| compound | system | functional | summed IAO partial charge of the outer waters [e] |
|---|---|---|---|
| [RuF3(OH)2(H2O)]2− in water | octahedral, one unpaired electron | ωB97M-V/SMD//B3LYP-D4 with 12 explicit outer waters | -0.55 |